Crystal & Case & Theory & Remark & Quadrupole coupling eQVzz/h of ⁶⁹Ga [MHz] & Field-gradient asymmetry η & Net spin on the atom (in its Voronoi cell) [electrons] & Net s spin on the atom (in its PAW sphere) [electrons] & Net p spin on the atom (in its PAW sphere) [electrons] & Net d spin on the atom (in its PAW sphere) [electrons] \\
\hline
gallium nitride & complex formed by a gallium monovacancy and manganese on the gallium site, charge +1, spin 2, about C1 symmetry, nucleus: Ga with 4 N at 1.93 to 1.97 Å, 6.1 Å from the atom with the most spin & HSE06 hybrid DFT & a state with opposed spins is lower; the ground state is unsure & 14.8 & 0.16 & -0.006 & -0.005 & -0.011 & 0.008 \\